{"compound": "tetragonal ZrTaCu", "space_group": "P4/nmm, tetragonal", "method": "DFT-r2SCAN", "plasma energy [eV]": 5.00, "root mean square (RMS) electron velocity on the Fermi surface [×10⁵ m/s]": 4.44, "ρ0λ product [×10⁻¹⁶ Ω m²]": 9.14, "smallest principal plasma frequency [eV]": 3.49, "largest principal value of ωp [eV]": 5.60, "ρλ product along the best axis [×10⁻¹⁶ Ω m²]": 7.23}